Ce<sub>3</sub>Ni<sub>2</sub>B<sub>2</sub>N<sub>3</sub>(101) surface in No. 139, terminated by a half layer of N over Ce and Ni
functional: r2SCAN meta-GGA
direction-averaged surface stress (tensile positive): -0.2 N/m

V<sub>3</sub>Cr<sub>3</sub>Ga<sub>2</sub>(10-11) surface in No. 155, terminated by a half layer of V over VCrGa
functional: r2SCAN meta-GGA
direction-averaged surface stress (tensile positive): 1.2 N/m

α-RhBi<sub>2</sub>(100) surface, terminated by Bi over Rh
functional: r2SCAN meta-GGA
direction-averaged surface stress (tensile positive): 0.5 N/m

Zr<sub>5</sub>Sn<sub>2</sub>C<sub>3</sub>(01-12) surface in No. 166, terminated by Sn over Zr, Zr, C and ZrC
functional: r2SCAN meta-GGA
direction-averaged surface stress (tensile positive): 1.6 N/m

Cs<sub>3</sub>MgH<sub>5</sub>(100) surface in No. 140, terminated by Cs over 2 H
functional: r2SCAN meta-GGA
direction-averaged surface stress (tensile positive): 0.1 N/m

Mn<sub>4</sub>CoAl<sub>5</sub>(105) surface in No. 123, terminated by Mn<sub>4</sub>CoAl<sub>5</sub> over Mn<sub>4</sub>CoAl<sub>5</sub>
functional: r2SCAN meta-GGA
direction-averaged surface stress (tensile positive): 0.7 N/m

Sc<sub>6</sub>Pd<sub>5</sub>Ge(100) surface in No. 71, terminated by Sc<sub>6</sub>Pd<sub>5</sub>Ge over Sc<sub>6</sub>Pd<sub>5</sub>Ge
functional: r2SCAN meta-GGA
direction-averaged surface stress (tensile positive): 1.7 N/m

InAsO4·H2O in P-1, (010) surface, ending in H (out of OH) over O, H, O (out of OH) and In
functional: r2SCAN meta-GGA
direction-averaged surface stress (tensile positive): 0.5 N/m

BaMgGe(101) surface in No. 129, terminated by Ba over Mg
functional: r2SCAN meta-GGA
direction-averaged surface stress (tensile positive): 1.1 N/m

SrCuF<sub>6</sub>(10-11) surface in No. 166, terminated by a half layer of Sr over 2 F
functional: r2SCAN meta-GGA
direction-averaged surface stress (tensile positive): -0.9 N/m

Sc<sub>5</sub>Se<sub>8</sub>(20-1) surface in No. 12, terminated by a half layer of Sc over 3 Se
functional: r2SCAN+rVV10
direction-averaged surface stress (tensile positive): 0.0 N/m

CsCl-type CaPd(111) surface, terminated by a half layer of Pd over Ca
functional: r2SCAN meta-GGA
direction-averaged surface stress (tensile positive): 1.2 N/m